compound & system & theory & remark & activation barrier for capture of an electron at charge +1, Marcus model [eV] \\
\hline
α-quartz silicon dioxide & Sn_Si-P_Si associate, net spin 0 μB at charge +1 and 1 μB at charge 0 & DD-r2SCAN & other motions may carry the capture; one vibration describes it poorly; such barriers missed their lab check, and real ones can be far lower & 0.34 \\